First-principles data

- relaxed-Si<sub>0.75</sub>Ge<sub>0.25</sub>(001)/SiO<sub>2</sub> heterostructure, Si atom (bonded to 1 O at 1.67 Å and 3 Si at 2.32 to 2.44 Å; 1.8 Å into the Si0.75Ge0.25 from the interface) in a stack: PBEsol ΔSCF on HSE06 geometries (remark: atoms' shifts narrowly missed their lab check; one small model of the interface; the alloy is an ordered stand-in; the frozen core made Si's shifts 12% too large in test molecules) Si 2p BE shift (reference: mean peak position inside the Si<sub>0.75</sub>Ge<sub>0.25</sub>) 0.79 eV, initial-state contribution to the Si 2p core-level shift relative to the mean line inside the Si<sub>0.75</sub>Ge<sub>0.25</sub> 0.46 eV, Si 2p binding-energy shift due to final-state effects (reference: average line inside the Si<sub>0.75</sub>Ge<sub>0.25</sub>) 0.33 eV
- amorphous multicomponent oxide with In, Ga and Zn cations in a mole ratio of 2:1:3, In atom (bonded to 5 O and 1 H; to 6 O without the defect; 2.25 Å from the defect) at an O vacancy holding two H (charge +2; as one H on metal and a hydroxyl; the missing O was bonded to 1 In and 2 Zn; nearest metals Zn at 1.9 Å, In at 2.2 Å, Zn at 2.4 Å, In at 3.1 Å and Zn at 3.6 Å): LAK on r2SCAN geometries (remark: such values missed their lab check, which had only other elements; a learned potential made the glass) C_Q (e²qQ/h) of ¹¹⁵In -303 MHz